{"formula": "Ba3MoO6", "sg": "C2/m, monoclinic", "xc": "r2SCAN+D3(BJ)-ATM", "hole mass (harmonic mean over directions) [m_e]": 1.861}
{"formula": "Cs3Na3H4F2", "sg": "Amm2, orthorhombic", "xc": "r2SCAN+D3(BJ)-ATM", "hole mass (harmonic mean over directions) [m_e]": 1.327, "highest zone-centre vibration of the computed cell [cm⁻¹]": 838.9}
{"formula": "Zn3Cd2HgTe6", "sg": "P3m1", "xc": "r2SCAN meta-GGA", "hole mass (harmonic mean over directions) [m_e]": 0.208}
{"formula": "Ga5AlAs6", "sg": "C222, orthorhombic", "xc": "DFT (PBEsol)", "hole mass (harmonic mean over directions) [m_e]": 0.098, "shear modulus (Hill average) [GPa]": 42.56, "Young's modulus (Hill average) [GPa]": 106.1, "Poisson's ratio (Hill average)": 0.247, "Vickers hardness (empirical estimate) [GPa]": 6.426}
{"formula": "Al2B3P4Sb", "sg": "R3m, rhombohedral", "xc": "DFT (PBEsol)", "hole mass (harmonic mean over directions) [m_e]": 0.346}
{"formula": "Ag2CaGeCl6", "sg": "R3, rhombohedral", "xc": "revTPSS", "remark": "doubtful", "hole mass (harmonic mean over directions) [m_e]": 2.024}
{"formula": "CsK3Te2", "sg": "P-4m2, tetragonal", "xc": "r2SCAN meta-GGA", "hole mass (harmonic mean over directions) [m_e]": 2.174}
{"formula": "PbHg2ZnSe4", "sg": "Pm, monoclinic", "xc": "DFT (PBEsol)", "remark": "doubtful", "hole mass (harmonic mean over directions) [m_e]": 1.125}